Calculated properties

formula & case & method & remark & result \\
\hline
supported W_2 cluster on bare m-WO3(001) & putative global minimum, unreacted with the surface & HSE06+D3(BJ)//r2SCAN+rVV10 & the same calculation in r2SCAN+rVV10 missed its lab check; may include a change of the surface itself; an atom lies within the surface; rests on an intact structure that is metastable against reacting with the surface & binding energy per atom relative to isolated adatoms (positive = bound) -0.48 eV; detachment energy of one atom to an isolated adatom -0.96 eV; mean adsorption energy per atom relative to free atoms (positive = exothermic) 5.31 eV \\
Nb5 cluster on Al(111) & putative global minimum, unreacted with the surface & PBEsol & the same calculation in r2SCAN+rVV10 missed its lab check; rests on an intact structure that is metastable against reacting with the surface & binding energy per atom relative to isolated adatoms (positive = bound) 1.65 eV; detachment energy of one atom to an isolated adatom 1.93 eV; ΔE per atom relative to bulk metal 1.53 eV; fragmentation energy into adsorbed clusters of 3 and 2 atoms 1.24 eV \\
Mg_3 on ML 1T-HfS2 & putative global minimum, unreacted with the surface & PBEsol & the same calculation in r2SCAN+rVV10 missed its lab check & binding energy per atom relative to isolated adatoms (positive = bound) -0.23 eV; detachment energy of one atom to an isolated adatom -0.18 eV; ΔE per atom relative to bulk metal 0.20 eV; mean adsorption energy per atom relative to free atoms (positive = exothermic) 1.52 eV \\
Pd_3/RuO2(110) (clean surface) & putative global minimum, unreacted with the surface & RPBE & the same calculation in r2SCAN+rVV10 missed its lab check; the slab's magnetism may be an artefact & binding energy per atom relative to isolated adatoms (positive = bound) 0.34 eV; detachment energy of one atom to an isolated adatom 0.59 eV; mean adsorption energy per atom relative to free atoms (positive = exothermic) 1.96 eV \\
5-atom Ti nanocluster on β-Si3N4(10-10) whose surface holds 4.5 NH2 and 4.5 NH per nm² & putative global minimum, unreacted with the surface & PBEsol & the same calculation in r2SCAN+rVV10 missed its lab check; may include a change of the surface itself; a much lower form may have been missed; rests on an intact structure that is metastable against reacting with the surface; a cluster reacted with the surface in this method; the flat form isn't level & binding energy per atom relative to isolated adatoms (positive = bound) 2.01 eV; detachment energy of one atom to an isolated adatom 2.51 eV; ΔE per atom relative to bulk metal 1.98 eV; mean adsorption energy per atom relative to free atoms (positive = exothermic) 3.84 eV; fragmentation energy into adsorbed clusters of 3 and 2 atoms 2.46 eV \\
Fe cluster with 3 atoms on H-covered Si(111), at one H per top Si atom & most stable structure found, including reactions with the surface & r2SCAN+rVV10 & this method missed its lab check; an atom lies within the surface; the lowest form lies wholly beneath the top layer; it reacts with the surface, and a lower structure may well be missing & binding energy per atom relative to isolated adatoms (positive = bound) 0.12 eV; ΔE per atom relative to bulk metal 1.55 eV \\
Mn_3 cluster supported on a MoS2 monolayer & putative global minimum, unreacted with the surface & PBEsol & the same calculation in r2SCAN+rVV10 missed its lab check; rests on an intact structure that is metastable against reacting with the surface; its magnetic state differs between methods & binding energy per atom relative to isolated adatoms (positive = bound) 0.76 eV; detachment energy of one atom to an isolated adatom 1.52 eV \\
Cu_5 supported on non-terminated Ge(100) with a p(2×2) buckled-dimer structure & putative global minimum, unreacted with the surface & PBEsol & the same calculation in r2SCAN+rVV10 missed its lab check; an atom lies within the surface; may include a change of the surface itself; includes the cost of raising sunken adatoms to the surface; rests on an intact structure that is metastable against reacting with the surface & binding energy per atom relative to isolated adatoms (positive = bound) -0.22 eV \\